DFT results

amorphous phase of InGaZnO4 (270 K/ps quench), O atom (bonded to 2 In and 1 Zn; 2.76 Å from the defect) at an O vacancy (charge +2; the missing O was bonded to 2 In and 1 Ga; nearest metals In at 2.6 Å, In at 2.6 Å, Zn at 2.8 Å, In at 2.9 Å and Ga at 3.1 Å) / r2SCAN meta-GGA (remark: not checked against measurements; a learned potential made the glass; without the cell's charged background, about 0.2 eV higher per unit of positive charge; with the core hole its sign may differ) / ΔE_B(O 1s, initial state) with respect to the pristine-film O average 0.46 eV / initial-state O 1s core-level shift (CLS) from the same atom's binding energy in the pristine structure 0.48 eV